{"compound": "Ni7O8", "space_group": "Fm-3m", "system": "double counting: following, bands: r2scan, kelvin: 600", "method": "r2SCAN+DMFT at 600 K, paramagnetic", "maximum single-axis long-lived local moment of the paramagnetic phase from DMFT [μ_B]": 1.87, "maximum DMFT instantaneous local moment √⟨m_z²⟩ [μ_B]": 1.91}
{"compound": "niobium iron antimonide (Nb4Fe5Sb4)", "space_group": "P-43m, #215", "system": "double counting: fixed, bands: r2scan, kelvin: 600", "method": "r2SCAN+DMFT at 600 K with a fixed double counting, paramagnetic", "maximum single-axis long-lived local moment of the paramagnetic phase from DMFT [μ_B]": 1.81, "maximum DMFT instantaneous local moment √⟨m_z²⟩ [μ_B]": 2.16}
{"compound": "ordered Cu2Ge0.25Si0.75O4", "space_group": "P-4m2, #115", "system": "double counting: following, bands: r2scan, kelvin: 600", "method": "r2SCAN+DMFT at 600 K, paramagnetic", "maximum single-axis long-lived local moment of the paramagnetic phase from DMFT [μ_B]": 0.87, "maximum DMFT instantaneous local moment √⟨m_z²⟩ [μ_B]": 0.94}
{"compound": "dinickel trioxide", "space_group": "Fdd2, #43", "system": "double counting: following, bands: r2scan, kelvin: 600", "method": "r2SCAN+DMFT at 600 K, paramagnetic", "maximum single-axis long-lived local moment of the paramagnetic phase from DMFT [μ_B]": 0.96}
{"compound": "Cu3MgGe4O12", "space_group": "Pmma, #51", "system": "double counting: following, bands: r2scan, kelvin: 600", "method": "r2SCAN+DMFT at 600 K, paramagnetic", "maximum single-axis long-lived local moment of the paramagnetic phase from DMFT [μ_B]": 0.87, "maximum DMFT instantaneous local moment √⟨m_z²⟩ [μ_B]": 0.94}
{"compound": "CuAl2O4", "space_group": "I41/amd", "system": "double counting: following, bands: r2scan, kelvin: 600", "method": "r2SCAN+DMFT at 600 K with no U on the anions, paramagnetic", "maximum single-axis long-lived local moment of the paramagnetic phase from DMFT [μ_B]": 0.88, "maximum DMFT instantaneous local moment √⟨m_z²⟩ [μ_B]": 0.94}
{"compound": "copper metasilicate", "space_group": "Pmma, #51", "system": "u: 9.4, double counting: following, bands: pbesol, kelvin: 600", "method": "PBEsol+DMFT at 600 K with U = 9.4 eV, paramagnetic", "maximum single-axis long-lived local moment of the paramagnetic phase from DMFT [μ_B]": 0.86, "maximum DMFT instantaneous local moment √⟨m_z²⟩ [μ_B]": 0.94}
{"compound": "GeV2O6", "space_group": "P42/mnm", "system": "u: 5.0, double counting: following, bands: r2scan, kelvin: 600", "method": "r2SCAN+DMFT at 600 K with U = 5 eV, paramagnetic", "maximum single-axis long-lived local moment of the paramagnetic phase from DMFT [μ_B]": 0.97, "maximum DMFT instantaneous local moment √⟨m_z²⟩ [μ_B]": 1.52}
{"compound": "nickel zirconium ruthenium chloride (Ni2ZrRuCl12)", "space_group": "P312, #149", "system": "double counting: following, kelvin: 600", "method": "PBEsol+DMFT at 600 K, paramagnetic", "maximum single-axis long-lived local moment of the paramagnetic phase from DMFT [μ_B]": 1.90, "maximum DMFT instantaneous local moment √⟨m_z²⟩ [μ_B]": 2.13}
{"compound": "tetragonal spinel Cu2GeO4", "system": "double counting: following, bands: pbesol, kelvin: 600", "method": "PBEsol+DMFT at 600 K, paramagnetic", "maximum single-axis long-lived local moment of the paramagnetic phase from DMFT [μ_B]": 0.89, "maximum DMFT instantaneous local moment √⟨m_z²⟩ [μ_B]": 0.95}
{"compound": "La2CuO4", "space_group": "Cmce", "system": "double counting: following, kelvin: 600", "method": "PBEsol+DMFT at 600 K, paramagnetic", "maximum single-axis long-lived local moment of the paramagnetic phase from DMFT [μ_B]": 0.80, "maximum DMFT instantaneous local moment √⟨m_z²⟩ [μ_B]": 0.92}
{"compound": "Ba3Mn4Zn3As4Te4", "space_group": "I-4m2", "system": "double counting: following, kelvin: 600", "method": "r2SCAN+DMFT at 600 K, paramagnetic", "maximum single-axis long-lived local moment of the paramagnetic phase from DMFT [μ_B]": 4.54, "maximum DMFT instantaneous local moment √⟨m_z²⟩ [μ_B]": 4.59}
{"compound": "potassium manganese fluoride (K2Mn3F9)", "space_group": "Cmmm, #65", "system": "double counting: following, bands: r2scan, kelvin: 600", "method": "r2SCAN+DMFT at 600 K, paramagnetic", "maximum single-axis long-lived local moment of the paramagnetic phase from DMFT [μ_B]": 4.89, "maximum DMFT instantaneous local moment √⟨m_z²⟩ [μ_B]": 4.90}
{"compound": "silver vanadium fluoride (AgVF7)", "space_group": "Imma, #74", "system": "double counting: following, bands: pbesol, kelvin: 600", "method": "PBEsol+DMFT at 600 K, paramagnetic", "maximum single-axis long-lived local moment of the paramagnetic phase from DMFT [μ_B]": 0.84, "maximum DMFT instantaneous local moment √⟨m_z²⟩ [μ_B]": 0.94}
{"compound": "NiMo2O6", "space_group": "P42/mnm", "system": "double counting: following, bands: r2scan, kelvin: 600", "method": "r2SCAN+DMFT at 600 K, paramagnetic", "maximum single-axis long-lived local moment of the paramagnetic phase from DMFT [μ_B]": 1.82, "maximum DMFT instantaneous local moment √⟨m_z²⟩ [μ_B]": 1.88}
{"compound": "lammerite (cupric arsenate)", "space_group": "P21/c, #14", "system": "double counting: following, bands: r2scan, kelvin: 600", "method": "r2SCAN+DMFT at 600 K, paramagnetic", "maximum single-axis long-lived local moment of the paramagnetic phase from DMFT [μ_B]": 0.89, "maximum DMFT instantaneous local moment √⟨m_z²⟩ [μ_B]": 0.95}
{"compound": "ferrosoferric oxide", "space_group": "Imma, #74", "system": "u: 10.0, double counting: following, bands: pbesol, kelvin: 600", "method": "PBEsol+DMFT at 600 K with U = 10 eV, paramagnetic", "maximum single-axis long-lived local moment of the paramagnetic phase from DMFT [μ_B]": 4.85, "maximum DMFT instantaneous local moment √⟨m_z²⟩ [μ_B]": 4.86}
{"compound": "KTi(CN2)2", "space_group": "R-3m, #166", "system": "double counting: fixed, bands: r2scan, kelvin: 600", "method": "r2SCAN+DMFT at 600 K with no U on the anions and a fixed double counting, paramagnetic", "maximum single-axis long-lived local moment of the paramagnetic phase from DMFT [μ_B]": 0.89, "maximum DMFT instantaneous local moment √⟨m_z²⟩ [μ_B]": 1.50}